DFT results

ordered Cd0.5Zn0.5S [#115] (uniaxial [110] strain of +2%, laterally clamped) was studied in DFT (LDA), where its conduction-band effective mass equals 0.13 m_0. Within r2SCAN+rVV10, SrScCuS3 [#63] (in the SrLuCuS3 lattice) is found to have a conduction-band effective mass of 0.78 m_0. Zn3S2Se [#8] (ε_[100] = -2.4%, uniaxial) was studied in DFT (r2SCAN), where its conduction-band effective mass equals 0.18 m_0. NaLaPb2O6 [#121] (in the NaLaSn2O6 lattice) was studied in mBJ, where its conduction-band effective mass equals 0.29 m_0. K2Se [Fm-3m] (on the lattice of K2Te) was studied in TASK, where its conduction-band effective mass equals 0.43 m_0. LaBiAl2O6 [#125] was studied in DFT (PBE), where its conduction-band effective mass equals 0.60 m_0. Within DFT (PBEsol), In3Ga2Al3P8 [#8] (biaxially strained by +0.75% in the (001) plane) (remark: doubtful) is found to have a conduction-band effective mass of 0.42 m_0. GaIn2BP4 [#6] was studied in DFT (r2SCAN) (remark: doubtful), where its conduction-band effective mass equals 0.38 m_0. MgCdZnTe3 [#156] was studied in DFT (r2SCAN), where its conduction-band effective mass equals 0.14 m_0. Within DFT (PBE), LuSc3AlN5 [#160] (remark: doubtful: the gap is so narrow that the bands may be inverted) is found to have a conduction-band effective mass of 0.25 m_0. In5ScN6 [#8] was studied in DFT (PBEsol), where its conduction-band effective mass equals 0.06 m_0. Within DFT (PBE), CdSnSi2O7 [#5] ((001)-plane biaxial strain: +1.5%, cell clamped out of plane) is found to have a conduction-band effective mass of 0.34 m_0. Within GLLB-SC, ordered Sn1.5Ge1.5N4 [#146] is found to have a conduction-band effective mass of 0.15 m_0. Within r2SCAN+rVV10, BaSr2Hf3O9 [P4/mmm] is found to have a conduction-band effective mass of 0.48 m_0. Within DFT (LDA), InGaO3 [#155] is found to have a conduction-band effective mass of 0.19 m_0. Within DFT (PBEsol), GaB2N2P [#156] (at 10 gigapascals) is found to have a conduction-band effective mass of 0.39 m_0. W2S3Se [Cm] was studied in PBE+D3(BJ) (remark: doubtful), where its conduction-band effective mass equals 0.50 m_0. BaPb2As2O8 [#1] (biaxially strained by -1% in the (010) plane) was studied in GLLB-SC, where its conduction-band effective mass equals 0.57 m_0. Within DFT (PBE), La4Y2O9 [#146] (biaxially strained by +1% in the (0001) plane) is found to have a conduction-band effective mass of 1.12 m_0. Within GFN1-xTB (tight binding), GeSi5N8 [Pm] (+2% uniaxial strain along [010]) is found to have a conduction-band effective mass of 0.87 m_0. Mg3Zn2S5 [Immm] was studied in PBE+D3(BJ) (remark: doubtful), where its conduction-band effective mass equals 0.33 m_0. Al3P2As [#119] was studied in DFT (LDA) (remark: doubtful), where its conduction-band effective mass equals 0.32 m_0. In the lab, unstrained SiC (α, P63mc) shows an electron mass of 0.6 m_e (averaged effective mass). SiC [#156] (uniaxial [0001] strain of +3%, laterally clamped) was studied in GFN1-xTB (tight binding), where its conduction-band effective mass equals 0.61 m_0. WMoSSe3 [#31] ((010)-plane biaxial strain: +1%, cell clamped out of plane) was studied in PBE+D3(BJ), where its conduction-band effective mass equals 0.69 m_0. Within PBE+D3, Mg3Bi2S2Cl8 [#12] is found to have a conduction-band effective mass of 0.95 m_0. Ca6BiSbN2 [#225] was studied in DFT (PBEsol), where its conduction-band effective mass equals 0.13 m_0. Within DFT (r2SCAN), Sr2OI2 [Cmmm] is found to have a conduction-band effective mass of 0.64 m_0. Na3AsSe4 [#114] (biaxially strained by +2.25% in the (001) plane) was studied in DFT (PBEsol), where its conduction-band effective mass equals 0.46 m_0. Within DFT (r2SCAN), HfGeO4 [I41/a] (at 10 GPa) is found to have a conduction-band effective mass of 0.81 m_0. ordered CaTe0.75Se0.25 [#221] was studied in mBJ, where its conduction-band effective mass equals 0.40 m_0. Within DFT (PBEsol), BaSrTi2O6 [#25] (ε_[100] = +0.75%, uniaxial) is found to have a conduction-band effective mass of 0.58 m_0. Within DFT (r2SCAN), GeZr3O8 [#139] (remark: doubtful: the gap is so narrow that the bands may be inverted) is found to have a conduction-band effective mass of 0.38 m_0.